Simulation summary

When the Ca3MgIn(001) surface (Cmcm) (8.2-Å-thick slab) is calculated with PBEsol, the E_surf is 0.66 J m-2.
We ran LDA on the TiAuAl(11-20) surface (P63/mmc) (4.4-Å-thick slab) and found that its vacuum work function is 4.84 eV.
We ran HSE06 on cobalt incorporated on the iron sublattice in KFeO2 (potassium ferrite) (I-42d) (1 of 8 replaced) and found that its cell length a is 5.644 Å, its unit-cell parameter c is 7.944 Å, its average distance from the dopant site to its 4 nearest neighbors is 1.846 Å and its atomic volume change ΔΩ/Ω_0 is -0.724 %.
When hafnium incorporated on the niobium sublattice in NbAsO5 (niobium oxide arsenate) (P4/n) (1 of 4 replaced) is calculated with TASK, the net magnetic moment of the simulation cell (spin only) is 0.998 μB and the maximum local spin moment is 0.604 μB.
When Nb2WSi3C6 (P3m1) is calculated with HSE06, the electronic density of states near the Fermi level (within about 0.4 eV) is 0.209 states/eV per atom.
We ran r²SCAN on the (010) surface of TaW3Mo4 (Immm) (4.5 Å film) and found that its vacuum work function is 4.56 eV.
We ran r²SCAN on erbium incorporated on the molybdenum sublattice in tetragonal molybdenum digermanide (1 of 9 replaced) (remark: doubtful) and found that its electronic density of states near the Fermi level (within about 0.4 eV) is 0.331 states/eV per atom.
We ran AM05 on Sr2PtPd3Ga4 (P-4m2) and found that its electronic density of states near the Fermi level (within about 0.4 eV) is 0.511 states/eV per atom.
We ran r2SCAN+D3(BJ) on a neutral sulfur-on-selenium antisite defect (site 5 of 5) in Hf5S3Se5Te2 (P3m1) (45-atom supercell) and found that its electronic density of states near the Fermi level (within about 0.4 eV) is 0.204 states/eV per atom.
When a neutral molybdenum vacancy (next to 8 Nb) in Nb4Mo5 (P-3m1) (36-atom supercell) is calculated with r²SCAN, the average outward breathing displacement of the defect's nearest neighbours is -0.051 Å and the max. displacement of host atoms is 0.066 Å.
When the Ga2Sn2Bi(100) surface (I4/mmm) (7.7-Å-thick slab) is calculated with r²SCAN, the E_surf is 0.29 J m-2.
We ran r2SCAN+D3(BJ) on a 2D sheet of Sn4GeSSe9 (Cm) (1-layer) and found that its ⟨d_NN⟩ is 2.633 Å, its thickness t measured between outermost atomic centres is 3.228 Å, its cell length a is 3.769 Å and its unit-cell parameter b is 32.53 Å.
We ran PBEsol on the Hf3NiGe2(001) surface (Pnma) (10.2-Å-thick slab) and found that its electronic density of states near the Fermi level (within about 0.2 eV) is 0.681 states/eV per atom.
We ran rev-vdW-DF2 on antimony incorporated on the tellurium sublattice (site 3 of 3) in Hf4S5Te3 (Pm) (1 of 6 replaced) and found that its electronic density of states near the Fermi level (within about 0.4 eV) is 0.179 states/eV per atom.
We ran BEEF-vdW on silicon incorporated on the germanium sublattice in stannite Cu2ZnGeTe4 (1 of 4 replaced) (remark: doubtful: it includes the strain energy of another functional's geometry) and found that its substitutional energy is 0.13 eV.
We ran HSE06 on a neutral Mo-on-Cu antisite in Mo5CuAl2 (P-4m2) (32-atom cell, from the pure elements) (remark: doubtful: it includes the strain energy of another functional's geometry) and found that its ΔE_f is -1.74 eV.